## Mg3V2O8 (Cmce, #64), (001) in-plane biaxial strain of -1%
r2SCAN meta-GGA results
total (electronic + ionic) dielectric constant: 9
experiment: unstrained Mg3V2O8 (Cmce): static permittivity = 9.4 (ceramic, microwave frequency)

## CaHe2TiF6 (Fm-3m)
r2SCAN+D3(BJ) results
total (electronic + ionic) dielectric constant: 6